With GGA-PBE, we obtain for an ultrathin sheet of In4TeS3 (biaxially strained in plane by +2%) an energy relative to the unstrained cell of 4.324 meV/atom and a mean in-plane stress, positive in tension of 0.607 N/m. Calculations on TiZrPb2O6 (Pmm2, No. 25) ((001) in-plane biaxial strain of +3.6%) with GGA-PBE yield an energy relative to the unstrained cell of 14.85 meV/atom and a mean in-plane stress, positive in tension of 5.264 GPa. Calculations on Ni6CoMn (P4/mmm, No. 123) ((001) in-plane biaxial strain of +1.6%) with MEAM (force field) yield an energy relative to the unstrained cell of 3.811 meV/atom and a mean in-plane stress, positive in tension of 3.359 GPa. Calculations on Al6TaTi (C2/m, No. 12) ((001) in-plane biaxial strain of +2%) with PET-OMat-S (machine-learned potential) yield an energy relative to the unstrained cell of 8.690 meV/atom and a mean in-plane stress, positive in tension of 4.390 GPa. With r²SCAN, we obtain for β-PtO2 ((001) in-plane biaxial strain of -2.4%) an energy relative to the unstrained cell of 17.02 meV/atom and a mean in-plane stress, positive in tension of -10.56 GPa. With GGA-PBE, we obtain for GaIn3As4 (R3m, No. 160) (uniaxial [0001] strain of +3.6%) an energy relative to the unstrained cell of 9.673 meV/atom and a uniaxial stress, positive in tension of 3.055 GPa. With GFN1-xTB (tight binding), we obtain for zinc-blende AlP (F-43m) (+2.4% biaxial strain in the (110) plane, other dimensions held) an energy relative to the unstrained cell of 11.81 meV/atom and a mean in-plane stress, positive in tension of 3.525 GPa. With MACE-MPA-0 (machine-learned potential), we obtain for Sn8CuAu (C222, No. 21) (uniaxial [100] strain of -2%) an energy relative to the unstrained cell of 1.221 meV/atom and a uniaxial stress, positive in tension of -0.766 GPa. Calculations on SiC (P-6m2) (+2% uniaxial strain along [1-100]) with r2SCAN+rVV10 yield an energy relative to the unstrained cell of 8.458 meV/atom and a uniaxial stress, positive in tension of 9.711 GPa. With MACE-MPA-0 (machine-learned potential), we obtain for Ni4Pt3Fe5 (Pm, No. 6) ((001) in-plane biaxial strain of +1.2%) an energy relative to the unstrained cell of 3.833 meV/atom and a mean in-plane stress, positive in tension of 3.955 GPa. With GGA-PBEsol, we obtain for Hg2STe (P3m1, No. 156) (+1% biaxial strain parallel to (0001), zero out-of-plane strain) an energy relative to the unstrained cell of 1.853 meV/atom and a mean in-plane stress, positive in tension of 0.998 GPa. Calculations on RuLaSi (P4/nmm, No. 129) ((001) in-plane biaxial strain of -1.5%) with SevenNet-0 (machine-learned potential) yield an energy relative to the unstrained cell of 4.005 meV/atom and a mean in-plane stress, positive in tension of -1.996 GPa. Calculations on brookite TiO2 (shear strain of +3.6% between the [010] and [001] directions) with r²SCAN yield an energy relative to the unstrained cell of 4.262 meV/atom and a shear stress of 3.539 GPa. With GFN1-xTB (tight binding), we obtain for wurtzite GaP (P6_3mc, No. 186) (uniaxial [0001] strain of -2.4%) an energy relative to the unstrained cell of 5.586 meV/atom and a uniaxial stress, positive in tension of -3.309 GPa. Calculations on Ge3Sn3N8 (R-3m, No. 166) ((11-20) in-plane biaxial strain of +2%) with GGA-PBEsol yield an energy relative to the unstrained cell of 11.97 meV/atom and a mean in-plane stress, positive in tension of 8.321 GPa. With GGA-PBE, we obtain for GeSi2O6 (C222) (+0.8% uniaxial strain along [100]) an energy relative to the unstrained cell of 0.305 meV/atom and a uniaxial stress, positive in tension of 0.967 GPa. Calculations on Sb4SeTe5 (P1, No. 1) ((010) in-plane biaxial strain of -0.5%) with PBE+D3(BJ) (remark: doubtful: it relaxed to a cell whose proportions differ from the given one's by over 8%) yield an energy relative to the unstrained cell of 0.261 meV/atom and a mean in-plane stress, positive in tension of -0.283 GPa. With rVV10, we obtain for GeSc2Se2Te2 (R3m, No. 160) (+3% biaxial strain parallel to (0001), zero out-of-plane strain) (remark: doubtful) an energy relative to the unstrained cell of 15.05 meV/atom. With r²SCAN, we obtain for Si3Ge3N8 (Pm, No. 6) ((001) in-plane biaxial strain of -2.25%) an energy relative to the unstrained cell of 16.00 meV/atom and a mean in-plane stress, positive in tension of -10.29 GPa. Calculations on GaCuO2 (R3m, No. 160) (uniaxial [11-20] strain of +2.25%) with MACE-MPA-0 (machine-learned potential) yield an energy relative to the unstrained cell of 1.878 meV/atom and a uniaxial stress, positive in tension of 2.182 GPa. Calculations on PtZrS4 (P2/m, No. 10) ((100) in-plane biaxial strain of -2%) with PET-MAD-S 1.6+D3(BJ) (machine-learned potential) yield an energy relative to the unstrained cell of 7.058 meV/atom and a mean in-plane stress, positive in tension of -2.812 GPa. With PET-OMAD-S+D3(BJ) (machine-learned potential), we obtain for KLi4NbO5 (P-1) (-1.5% biaxial strain in the (001) plane) an energy relative to the unstrained cell of 3.065 meV/atom and a mean in-plane stress, positive in tension of -3.197 GPa. With DFT-LDA, we obtain for ZnMgO2 (P-4m2, No. 115) ((001) in-plane biaxial strain of +1%) an energy relative to the unstrained cell of 0.611 meV/atom and a mean in-plane stress, positive in tension of 0.803 GPa. Calculations on Bi3AsO7 (P-1, No. 2) ((001) in-plane biaxial strain of -1%) with SevenNet-l3i5 (machine-learned potential) yield an energy relative to the unstrained cell of 1.290 meV/atom and a mean in-plane stress, positive in tension of -1.434 GPa.